DFT results

Q: What does RPBE-D3//r2SCAN+rVV10 give for As(NMe2)3 adsorbed on α-cristobalite SiO2(101) with 4.9 single silanols per nm² (adsorbed without dissociation, 0.61/nm²) (remark: the same calculation in r2SCAN+rVV10 missed its lab check)?
A: The adsorption energy, defined as E(adsorbate/surface) − E(surface) − E(free adsorbate) is -0.94 eV.

Q: What does r2SCAN+rVV10 give for GaCl3 adsorbed on amorphous Al2O3 with 7.2 OH per nm² (coverage 0.90 per nm², intact) (remark: not checked against measurements; one small patch, and a learned potential made the glass; counts from the monomer, though the vapour can be largely dimers; the surface is metastable, as it has a lower form; a bond of the surface opens)?
A: The adsorption energy, defined as E(adsorbate/surface) − E(surface) − E(free adsorbate) is -2.25 eV.

Q: What does RPBE-D3//r2SCAN+rVV10 give for SiH(NMe2)3 adsorbed on β-Si3N4(0001) with 6.0 NH2 and 6.0 NH per nm² (coverage 0.67 per nm², intact) (remark: not checked against measurements)?
A: The adsorption energy, defined as E(adsorbate/surface) − E(surface) − E(free adsorbate) is -0.71 eV.

Q: What does ωB97M-V//r2SCAN+rVV10 give for acetic acid adsorbed on amorphous HfO2 with 6.7 OH per nm² (coverage 0.84 per nm², intact) (remark: not checked against measurements; one small patch, and a learned potential made the glass)?
A: The adsorption energy, defined as E(adsorbate/surface) − E(surface) − E(free adsorbate) is -1.32 eV.

Task: estimate the RPBE-D3//r2SCAN+rVV10 result for H2O adsorbed on Si(100)-(2×1), with one NH2 and one H on each dimer, and every NH2 on the same side of the row (coverage 0.85 per nm², intact) (remark: not checked against measurements).
Answer: adsorption energy, defined as E(adsorbate/surface) − E(surface) − E(free adsorbate) -0.46 eV

Task: estimate the vdW-DF2 result for CO adsorbed on a bare TiN(100) slab (adsorbed without dissociation, 0.86/nm²) (remark: the same calculation in r2SCAN+rVV10 missed its lab check).
Answer: adsorption energy, defined as E(adsorbate/surface) − E(surface) − E(free adsorbate) -0.75 eV